compound	symmetry	functional	shear elastic modulus [GPa]	Young's modulus of elasticity [GPa]
Ti3O3N2	Cmcm	r2SCAN meta-GGA	92	238
CsPbTl	Cm, monoclinic	r2SCAN meta-GGA	7	18
Tm2S3	Pnma	r2SCAN+rVV10	51	130
AgCd2AlSe4	Pmn21	r2SCAN meta-GGA	16	44
Ga2Te5	C2/m	r2SCAN+rVV10	14	35
Co7Ni3	Amm2	DFT (PBEsol)	118	303
FeGe2Mn3	Amm2, orthorhombic	r2SCAN meta-GGA	52	133
KMn3O6	Cm, monoclinic	r2SCAN+U	32	82
CsHgScTe3	Cmcm, orthorhombic	r2SCAN+rVV10	16	39
AuGe4Rb3	Pmmn, orthorhombic	r2SCAN meta-GGA	10	26
Co2Mg	Fd-3m, cubic	r2SCAN meta-GGA	63	161
Ba4Ir2O9	P-3m1, trigonal	r2SCAN meta-GGA	51	129
MnU	I2_13, cubic	r2SCAN meta-GGA	39	97
NiPdTe	Pnma	r2SCAN meta-GGA	41	112
Ti2V3C4	C2/m	r2SCAN meta-GGA	159	389
BiZn2VO6	Pnma	r2SCAN+rVV10	39	104
Sr4GaSn3	Pmm2	r2SCAN meta-GGA	26	62
FeGa2Zr6	P-62m, hexagonal	DFT (PBEsol)	51	134
NaNd3Te4	P6_3/mmc, hexagonal	r2SCAN+rVV10	14	39
Zr2Co2Zn	Immm	r2SCAN meta-GGA	49	131
Hf5Si3N	P63/mcm	r2SCAN meta-GGA	121	295
Sn4Th5	P6_3/mcm, hexagonal	r2SCAN+rVV10	47	119
SSb2Te2	R-3m, rhombohedral	r2SCAN+rVV10	20	49
GeLa2MgO6	P2_1/c, monoclinic	DFT (PBEsol)	85	215
Ga4GeSb2Te	I-4, tetragonal	r2SCAN meta-GGA	34	84
B2MgO6Ra2	R-3m, rhombohedral	r2SCAN meta-GGA	30	81
Mn2Se4Tl	P2/m, monoclinic	r2SCAN meta-GGA	16	41
CoPt3O6	Cmmm	r2SCAN meta-GGA	81	216
Al9Ca2Ir3	Cmcm, orthorhombic	r2SCAN meta-GGA	72	180
Sc5Se3	Pnma	r2SCAN meta-GGA	32	85
chalcopyrite AgInSe2	I-42d	r2SCAN+rVV10	12	34
Pr2C2H	C2/m, monoclinic	r2SCAN meta-GGA	25	66